Within GGA-PBEsol, Mo₂VNbB₄(010) in Amm2 (4.7 Å slab) is found to have a surface formation energy of 4.23 J m⁻².
MoBaF₆(112̄0) in R3̄m (7.5 Å slab) was studied in HISS, where its highest spin magnetic moment among all atomic sites equals 1.267 μB.
Within OFR2, a neutral N vacancy (V_N) in Ti₆N₂O in P3̄1m (27-atom cell, chemical potentials of the pure elements) (remark: doubtful: it includes the strain energy of another functional's geometry) is found to have an energy of formation of 4.42 eV.
A neutral Sc-on-Hf antisite (site 2 of 2) in Sc2Hf3NbN6 in C2/m (36-atom cell, from the pure elements) was studied in HSE (remark: doubtful: it includes the strain energy of another functional's geometry), where its energy of formation equals -0.69 eV.
Within HSE, a neutral Cs vacancy in Cs2Zn3S4 in Ibam (36-atom cell) is found to have a computed largest energy gap near the Fermi level of 3.979 eV and a computed gap between the highest occupied and lowest unoccupied levels of 0.000 eV.
Within PET-OMAD-S (machine-learned potential), SrAs(100) in Immm (13.7 Å slab) is found to have a surface formation energy of 0.61 J m⁻².
In₈PAs₆Sb in Fmm2 was studied in HISS, where its computed largest energy gap near the Fermi level equals 0.699 eV and its computed gap between the highest occupied and lowest unoccupied levels equals 0.699 eV.
InZnMoF₆(112̄0) in P312 (5.5 Å slab) was studied in HSE, where its computed bandgap equals 3.21 eV.
Within PBEsol+DMFT, P replacing S (P_S) in CoTeS₂ in R3̄m (with 25% phosphorus) is found to have a largest persistent d-electron local moment in the paramagnet of 0.096 μB and a maximum instantaneous local moment of a d shell of 1.299 μB.
Within PET-MAD-S 1.6 (machine-learned potential), Zn₂AuPt₃ in P4/mmm is found to have a formation energy from the elements of -0.43 eV/atom.
Within HSE, Si substituting for Al in Sc3Zn8Al in R3m (1 in 4) (remark: doubtful) is found to have an energy of substitution of 0.49 eV.
Er substituting for La in rhombohedral LaGaO3 in R-3c (1 in 6) was studied in r²SCAN, where its net μ_spin per cell equals 3 μB and its highest spin magnetic moment among all atomic sites equals 2.941 μB.
ordered Si₀.₅Ge₀.₂₅Sn₀.₂₅(100) in Ama2 (slab thickness 10.0 Å, H-passivated) was studied in HSE, where its ionisation energy equals 4.80 eV.
MoZrHfO₆ in Cm was studied in LDA (remark: doubtful: it includes the strain energy of another functional's geometry), where its formation energy from the elements equals -3.22 eV/atom.
Cd replacing In (Cd_In) (site 2 of 6) in GaIn₆N₂As₅ in Cm (1 of 18 replaced) was studied in GGA-PBEsol (remark: doubtful: it relaxed to a cell whose proportions differ from the given one's by over 8%), where its average DOS within approximately ±0.4 eV of the Fermi level equals 0.150 states/eV per atom.
Within HSE, NiCoMo₂Si₂(112̄0) in R3m (7.7 Å slab) is found to have a computed bandgap of 0.00 eV.